Simulation summary

Q: What does r2SCAN+rVV10 give for triclinic C10H8AgCuN5O8 (space group P-1, no. 2)?
A: The mean Bader basin volume (Ag) is 21.8 Å³, the mean Bader basin volume (Cu) is 9.4 Å³, the mean Bader basin volume (C) is 8.3 Å³, the mean Bader basin volume (O) is 15.9 Å³, the mean Bader basin volume (N) is 11.5 Å³ and the mean Bader basin volume (H) is 4.3 Å³.

Task: estimate the r2SCAN result for orthorhombic Au14SnSb (space group Amm2, no. 38).
Answer: mean Bader basin volume (Au) 19.2 Å³, mean Bader basin volume (Sn) 19.2 Å³ and mean Bader basin volume (Sb) 21.2 Å³

Task: estimate the r2SCAN result for hexagonal Zr2NiSb2 (space group P6_3/mmc, no. 194).
Answer: states at the Fermi level 0.22 per eV per atom

Q: What does r2SCAN+U give for K2MoCl4F2 (space group P-1)?
A: The volume is 23.2 Å³/atom.

Q: What does r2SCAN give for Fe3Pd2 (space group P4/mmm)?
A: The interband ε2 (0.5 eV) is 37, the interband ε2 (0.75 eV) is 39, the interband ε2 (1 eV) is 27, the interband ε2 (1.25 eV) is 28, the interband ε2 (1.5 eV) is 27 and the interband ε2 (2 eV) is 20.

Q: What does r2SCAN+U shifted to the HSE06 gap give for trigonal CoMnWO6 (space group P-31c, no. 163)?
A: The refractive index at long wavelengths is 2.46, the electronic permittivity is 6.03, the refractive index at 589 nm is 2.62, the birefringence at long wavelengths is 0.196, the birefringence at 589 nm is 0.224 and the Abbe number is 10.

Task: estimate the r2SCAN result for monoclinic CaSc5 (space group Cm, no. 8).
Answer: states at the Fermi level per eV per atom of its element (Ca 3d) 0.38 and states at the Fermi level per eV per atom of its element (Sc 3d) 0.67

Task: estimate the r2SCAN result for URu2Al10 (space group Cmcm).
Answer: states at Fermi level with spin-orbit coupling 0.38 per eV per atom

Task: estimate the r2SCAN+U result for monoclinic NiCo(PO4)2 (space group P2_1/m, no. 11).
Answer: mean electron mass 2.20 m_e

Q: What does r2SCAN+rVV10 give for tetragonal BiIn3Te2 (space group I4/mmm, no. 139)?
A: The elastic constant (C11) is 73.7 GPa, the elastic constant (C12) is 46.9 GPa, the elastic constant (C13) is 23.5 GPa, the elastic constant (C33) is 111 GPa, the elastic constant (C44) is 17.7 GPa and the elastic constant (C66) is 35.4 GPa.

Task: estimate the r2SCAN shifted to the HSE06 gap result for orthorhombic CrTh3N6 (space group Cmc2_1, no. 36).
Answer: calculated onset above band gap 0.14 eV, onset of direct absorption at 10 per μm 2.89 eV, direct absorption at 589 nm 0.00 per μm and efficiency of an ideal solar cell 0.5 μm thick by direct absorption 8.2 %

Q: What does r2SCAN+rVV10 give for monoclinic C8H18N4O3 (space group C2/c, no. 15)?
A: The electrons per atom (filled shells, N 2p) is 3.5 and the band centre from the valence band top (filled shells, N 2p) is -4.61 eV.

Q: What does r2SCAN give for PuCoGa (space group P-62m)?
A: The calculated band gap is 0.00 eV.

Q: What does r2SCAN give for cubic V2MoRu (space group Fm-3m, no. 225)?
A: The states at the Fermi level per eV per atom of its element (V 3d) is 0.35, the states at the Fermi level per eV per atom of its element (Mo 4d) is 0.25 and the states at the Fermi level per eV per atom of its element (Ru 4d) is 0.13.

Task: estimate the r2SCAN result for orthorhombic Ca2CuPdN2 (space group Pmmm, no. 47) (remark: metallic, and in good metals electrons carry most of the heat).
Answer: bulk over shear modulus 2.07, longitudinal sound speed 5.93 km/s, transverse sound speed 3.21 km/s, mean sound speed 3.59 km/s, Debye temperature 425 K and minimum lattice thermal conductivity 1.1 W/(m K)

Task: estimate the r2SCAN result for rhombohedral YMg2Ag2Sn2 (space group R-3m, no. 166).
Answer: reflectance (450 nm) 54 %, reflectance (550 nm) 52 %, reflectance (633 nm) 52 % and reflectance (650 nm) 52 %